Calculated properties

SnCl4 adsorbed on bare cubic TaN(100), distorted, coverage 0.65 per nm², intact by rev-vdW-DF2 (remark: the same calculation in r2SCAN+rVV10 missed its lab check; partly dissociated, with a bond stretched by over 18%; the thin slab distorts; the surface is metastable, as it has a lower form; at best metastable, as a reacted form is lower in r2SCAN+rVV10) => energy of adsorption, negative when adsorption is favorable -6.25 eV
gas-phase dissociative ionization of TiCl$_4$(py) forming the TiCl$_4$⁺ ion and neutral pyridine plus 2 e⁻, py: pyridine by PBE0-D3(BJ)//ωB97X-D3(BJ) (remark: not checked against measurements) => reaction threshold energy from thermochemistry at 0 K 11.82 eV
atomic O adsorbed on Ru/Si-terminated CsCl-type RuSi(110) precovered with 6.2 CO per nm², surface cell area 0.97 nm² by RPBE//rev-vdW-DF2 (remark: the same calculation in rev-vdW-DF2 missed its lab check on clean surfaces) => E$_f$ (vs. H$_2$O(g), H$_2$(g)) 0.03 eV, weakening of adsorption relative to the clean surface (positive if weaker) -0.24 eV
Ge4SeS3 (P-1), Sb on Ge's site, an ordered alloy, on the 2i site with 3 S neighbours at a mean 2.44 Å by HSE06 (remark: this method missed its lab check) => transition level (+/−) above E$_v$ 1.21 eV, transition level (+/−) below E$_c$ 0.42 eV
rutile GeO2 (P42/mnm), Cd on Ge's site by r²SCAN (remark: the spin is unsure) => unpaired electron number in the q = 0 state 2, unpaired electron number in the q = -1 state 1, unpaired electron number in the q = -2 state 0.0, local magnetic moment on the Cd atom in charge state 0, within its PAW sphere 0.30 Bohr magnetons
(100) surface of Si$_{0.5}$Ge$_{0.5}$ whose dimers each carry OH on silicon and H on germanium, on alternate sides of the row, etch step (*Ge)(*GeH)(*Si)Si(OH) + HF(g) + H2O(g) → (*GeH)(*Si)SiF(OH) + *GeH + H2O(g) (HF breaking the Si-Ge back bond, with H2O as the proton's relay), Si site with initial bond lengths Si–O 1.66 Å, Si–Si 2.36 Å, Si–Ge 2.39 and 2.47 Å, cleavage of the 2.39 Å bond, 1.22 nm² surface cell by transition-state theory on rev-vdW-DF2//r²SCAN+rVV10 (remark: r2SCAN+rVV10 missed its lab check on barriers; one random arrangement of the alloy) => log10 of the rate constant in s⁻¹ for passage from the adsorbed state through the TS at 25 °C -14.7, log10 of the rate constant in s⁻¹ for passage from the adsorbed state through the TS at 250 °C -3.1, log10 of the rate constant in s⁻¹ for passage from the adsorbed state through the TS at 600 °C 3.0
zinc-blende boron nitride, interstitial silicon atom (Si$_\text{i}$), ground-state configuration along the migration path by HSE06 (remark: a rival form or path lies close; not checked against measurements) => lowest principal elastic dipole moment at charge +2 and E$_F$ = E$_v$ (positive sign: defect expands the lattice) 36.0 eV, intermediate principal component of the defect elastic dipole in charge state +2, Fermi energy at the valence-band maximum, positive for a defect that expands the host 37.2 eV, largest elastic dipole eigenvalue at charge +2, Fermi energy at the valence-band maximum (positive if the lattice expands) 63.7 eV
clean Mo(110) surface, band of the Mo-C stretch of C bonded to three Mo and O (one mode per cell) at the reacting site after the step CoCp(CO)2 → Co(C5H5)(CO)* + CO*, cell area 1.1 nm² by r²SCAN+rVV10 (remark: the product may have lower forms) => average interatomic distance in the bonds that stretch 2.189 Å, longitudinal Cartesian force constant between the bonded atoms 7.4 eV/Å², participation of the named motion in the band 59 %
BAs (boron arsenide) (No. 216), Si substituting for B at the As core of a 30° Shockley partial, Burgers vector 1/6⟨112⟩, line along ⟨110⟩, glide plane (111), core structure: glide set, with its core atoms paired along the line, one defect per 13.5 Å of line by r²SCAN (remark: not checked against measurements; includes the potential of a charged line, which depends on the cell) => +1/-1 charge-state transition energy at the dislocation core, referenced to the bulk valence band edge 0.40 eV
SiH$_2$I$_2$* → SiH$_2$I* + I* step on a CoSi(100) slab with Co/Si termination and 1.3 iPr-amd per nm² already adsorbed, 1.56 nm² cell, iPr-amd: N,N'-diisopropylacetamidinate by RPBE//rev-vdW-DF2 => E$_{TS}$ − E$_{IS}$, with the adsorbed reactant as initial state 0.59 eV, activation barrier for the back reaction starting from separately adsorbed products 1.53 eV, saddle-point energy with respect to the gaseous reactant 0.38 eV
amorphous In-Ga-O with In:Ga = 3:1, O atom (bonded to 1 In and 2 Ga; 3.66 Å from the defect) at an O vacancy (charge 0; the missing O was bonded to 4 In; nearest metals In at 1.8 Å, In at 2.0 Å, In at 2.4 Å, In at 2.6 Å and In at 3.3 Å) by LAK on r²SCAN geometries (remark: such values missed their lab check; a learned potential made the glass; it may ionize in a larger cell) => ¹⁷O C_Q 2.72 MHz
slab of Al$_{0.25}$Ga$_{0.75}$N with SiO$_2$-covered polar faces, O atom (bonded to 1 Si at 1.66 Å; 2.6 Å from the defect's centre; 1.8 Å into the amorphous SiO2 from the interface at the N face (000-1) of Al0.25Ga0.75N) at an N dangling bond (backed by three Ga) with added H (charge +1; spin moment 1 μB; 0.4 Å into the Al0.25Ga0.75N from the interface at the N face (000-1) of Al0.25Ga0.75N) in a stack by HSE06 (remark: one small model of the interface; its carriers may lie in a trap of the stack's own) => O IAO charge (ground state) -0.55 e
H-terminated Si(110) (one H per surface Si atom), reaction Si-H* + Ti(NMe2)4 → Si-Ti(NMe2)3* + HNMe2 (ligand exchange on a hydrogen-ended surface), 1.25 nm² supercell by r²SCAN+rVV10 => equilibrium length of the product's newly created Ti-Si bond 2.71 Å
amorphous InGaZnO4 of low density (5.24 g/cm³), O atom (neighbours Zn at 2.12 Å (which has 4 O), In at 2.12 Å (5 O), In at 2.16 Å (3 O), Zn at 2.27 Å (4 O); 2.98 Å from the defect) at an O vacancy holding one H (charge 0; as H on metal; the missing O was bonded to 1 In, 1 Ga and 1 Zn; nearest metals In at 1.5 Å, Ga at 1.8 Å, Zn at 2.2 Å, Zn at 3.4 Å and Zn at 3.5 Å) by LAK on r²SCAN geometries (remark: not checked against measurements; a learned potential made the glass; this form is never the stable one in HSE06) => Fermi contact coupling A$_{iso}$ of ¹⁷O -53.4 MHz, oxygen-17 principal hyperfine parameter A of smallest magnitude -46.4 MHz, principal ¹⁷O HFCC (middle in magnitude) -46.7 MHz, largest-magnitude principal component of the oxygen-17 hyperfine interaction -67.3 MHz
wurtzite aluminum nitride (No. 186), substitutional germanium impurity at the aluminum site neighboring a substitutional zinc impurity at the aluminum site (Ge$_\text{Al}$–Zn$_\text{Al}$), ground-state configuration in each charge state by DD-r²SCAN (remark: not checked against measurements) => relaxation volume in charge state 0 4.0 Å^3, dE_f/dε for biaxial strain in the (001) plane, tension positive, q = 0 -65 meV/%, minimum ∂E$_{form}$/∂ε over orientations, uniaxial tension along [100] with lateral relaxation, charge state 0 -27 meV/%, dE_f/dε for uniaxial stress ∥ [100] (ε > 0 in tension, q = 0, max. over orientations) -20 meV/%
wurtzite indium(III) nitride (No. 186), substitutional bismuth impurity at the indium site (Bi$_\text{In}$) by HSE06 (remark: this charge state isn't settled) => Bi–N nearest-neighbour bond length for charge +2 2.12 Å, displacement of Bi from the lattice site in charge state +2 0.01 Å
dissociation of adsorbed SiIOC(CH$_3$)(CHC(CH$_3$)(O)) into adsorbed acetylacetonate (acac) and adsorbed SiI on the Co/Si-terminated (110) surface of CoSi$_2$, acac: acetylacetonate by harmonic transition-state theory on r²SCAN+rVV10//rev-vdW-DF2 (remark: the same calculation in rev-vdW-DF2 missed its lab check on barriers; the saddle has no imaginary mode on a rigid slab; the surface itself rearranges; the barrier may be too low, as DFT didn't follow the whole path) => log10 of the rate constant of the forward reaction in s⁻¹ at 200 °C 6.8, log10 of the rate constant of the forward reaction in s⁻¹ at 300 °C 7.8, log10 of the rate constant of the forward reaction in s⁻¹ at 400 °C 8.5, log10 of the reverse rate coefficient in s⁻¹ per surface site at 300 °C, for unit coverages of the reacting species 5.0
N_O defect near the interface between amorphous HfO$_2$ and the amorphous InGa$_3$Zn$_2$O$_8$ beneath it, d = 1.5 Å from interface 1 into a-InGa$_3$Zn$_2$O$_8$, first shell 2 Ga / 1 Hf by TASK (remark: one site in one model; includes a wider rearrangement of the stack; not converged with the cell's size; the same calculation in HSE06 missed its lab check) => defect effective U parameter centered on charge state 0 -1.11 eV
H$_2$(a) → 2 H(a) step on a NiAl(100) slab with Al termination by RPBE//rev-vdW-DF2 => E$_{TS}$ − E$_{IS}$, with the adsorbed reactant as initial state 0.32 eV, saddle-point energy with respect to the gaseous reactant 0.32 eV
single Pt adatom at a type-A step edge (square microfacet) of Ni(111) by transition-state theory on RPBE (remark: the same calculation in r2SCAN+rVV10 missed its lab check on barriers; the prefactor is assumed, and may be tenfold off) => k$_{ex}$,down per path (T = 25 °C) 2.5e+08 s⁻¹, k$_{ex}$,down per path (T = 100 °C) 1.4e+09 s⁻¹, k$_{ex}$,down per path (T = 250 °C) 1e+10 s⁻¹, k$_{ex}$,down per path (T = 400 °C) 3.1e+10 s⁻¹
exchange reaction GeH$_2$(CH$_2$CH$_3$)$_2$(g) + Zn(C$_2$H$_5$)$_2$(g) → GeH(CH$_2$CH$_3$)$_3$(g) + ZnH(C$_2$H$_5$)(g) by CCSD(T)//ωB97X-D3(BJ) (remark: not checked against measurements) => reaction enthalpy ΔH$_r$ (298 K) -9.4 kJ mol⁻¹
amorphous In-Ga-O with In:Ga = 2:1, O atom (bonded to 2 In and 1 Ga; 2.72 Å from the defect) at an O vacancy (charge +2; the missing O was bonded to 2 In and 2 Ga; nearest metals In at 1.8 Å, Ga at 2.1 Å, In at 2.2 Å, Ga at 2.6 Å and Ga at 3.4 Å) by r²SCAN (remark: not checked against measurements; a learned potential made the glass; includes a lasting rearrangement of the glass; without the cell's charged background, about 0.2 eV higher per unit of positive charge; with the core hole its sign may differ) => O 1s binding energy shift without final-state effects, relative to the O average in the defect-free film -0.67 eV, initial-state oxygen 1s core-electron binding energy minus that of the same atom without the defect -0.56 eV
an extra Pd atom in amorphous W50Si20N30, relaxed from the largest voids, mean over sites by r²SCAN (remark: this method missed its lab check; a learned potential made the glass; other atoms move most in some hops; single hops understate the barrier to diffusion) => lowest barrier for a single hop 1.46 eV, dissolution energy at the saddle point of the lowest-barrier hop, relative to bulk Pd 1.58 eV
Os adatom on Rh(100) by PBEsol (remark: the same calculation in r2SCAN+rVV10 missed its lab check on metal adatoms) => E$_b$ of the adatom relative to the free atom (negative = bound) -7.299 eV
amorphous In-Ga-Zn oxide (In:Ga:Zn = 1:2:1), Ga atom (neighbours O at 1.97, 1.99, 2.00 and 2.00 Å; H at 1.57 Å; nearest metal Ga at 2.99 Å; 1.57 Å from the defect) at interstitial H (charge -1; as H on metal; nearest metals Ga at 1.6 Å, Ga at 2.7 Å, Ga at 2.9 Å, Zn at 3.2 Å and Zn at 3.4 Å) by LAK on r²SCAN geometries (remark: such values missed their lab check; a learned potential made the glass; usually not the lowest form at this charge) => ⁷¹Ga quadrupole coupling C_Q (eQV_zz/h) -34.1 MHz, EFG tensor asymmetry 0.62
ordered Hf$_{0.5}$Zr$_{0.5}$O$_2$ (No. 65), substitutional rhenium impurity at the zirconium site (Re$_\text{Zr}$) by DD-RSH-CAM (remark: spin-orbit coupling matters here, and is left out; less sure for a partly filled d or f shell; a charge may not be stable; the carriers may be the host's own) => triple acceptor level (2−/3−) above E$_v$ 6.33 eV, triple acceptor level (2−/3−) below E$_c$ 0.19 eV
δ-phase ZnCl$_2$(100), top Zn atom (originally bonded to 4 Cl) carrying 2 SMe2, 1.82 nm² surface cell by r²SCAN+rVV10 (remark: a state may be metastable) => Zn Bader charge 1.12 e, summed ligand Bader charge 0.34 e, displacement of the Zn atom toward the vacuum 1.30 Å, shortest Zn-surface bond distance, d$_{min}$ 2.35 Å, CN of Zn to the surface (remaining bonds, excluding ligands) 3
diffusion of the pair of substitutional Sn and a vacancy on Ni sites along the (110) twin boundary in MnP-type NiSi by r²SCAN (remark: not checked against measurements; the defect's lowest form includes an antisite, and might come apart; a path might leave an antisite behind) => E$_m$ along [001] 2.57 eV, E$_m$ along [1$\bar{1}$0] 2.57 eV, minimum migration barrier over directions, relative to the bulk value 0.09 eV, migration barrier in the easiest direction minus the bulk's, plus the segregation energy -1.06 eV
gaseous GeCl2, name: germanium dichloride by G0W0@ωB97X-D3(BJ)//ωB97X-D3(BJ) => E$_B$ of occupied level 1 (numbered from the HOMO, degenerate levels grouped) 10.5 eV, E$_B$ of occupied level 2 (numbered from the HOMO, degenerate levels grouped) 11.5 eV, E$_B$ of occupied level 3 (numbered from the HOMO, degenerate levels grouped) 11.9 eV, E$_B$ of occupied level 4 (numbered from the HOMO, degenerate levels grouped) 12.7 eV, E$_B$ of occupied level 5 (numbered from the HOMO, degenerate levels grouped) 13.6 eV, E$_B$ of occupied level 6 (numbered from the HOMO, degenerate levels grouped) 17.3 eV
cubic indium(III) oxide, substitutional molybdenum impurity at the indium site (Mo$_\text{In}$), charge +2, spin 1/2, on the In site with 6 O at a mean 2.19 Å, about C2 symmetry, nucleus: O with 1 Mo at 1.93 Å and 3 In at 2.29 to 2.36 Å, 1.93 Å from the atom with the most spin, mean of 2 alike by HSE06 => oxygen-17 hyperfine interaction tensor eigenvalue closest to zero 3.82 MHz, ¹⁷O A-tensor eigenvalue of intermediate magnitude 6.25 MHz, ¹⁷O HFC principal value A$_{ii}$ (greatest in magnitude) -18.8 MHz, core spin-polarisation contribution to A$_{iso}$(¹⁷O) 3.99 MHz
hexagonal gallium(III) nitride, substitutional manganese impurity at the gallium site neighboring an interstitial fluorine atom (Mn$_\text{Ga}$–F$_\text{i}$), q = +2, S = 1/2, approximate Cs symmetry by HSE06 (remark: may be spin-contaminated) => integrated spin density summed over all F sites -0.06 electrons, integrated spin density summed over all Ga sites 0.05 electrons, integrated spin density summed over all Mn sites 1.72 electrons, integrated spin density summed over all N sites -0.71 electrons
bare zinc-blende ZnS(110), etch step *SH + *SH → *S + H2S(g) (H2S forming from SH and a neighbouring SH; once the site has reacted with 2 HF), 1.22 nm² cell by rev-vdW-DF2//r²SCAN+rVV10 (remark: not checked against measurements; a higher saddle may lie on the way; a lower path may exist; the initial surface may have a lower form; the saddle covers only a later part of the step; the saddle covers only part of the step; the saddle may be that of another motion) => activation energy of the reverse reaction, measured from the adsorbed products 1.79 eV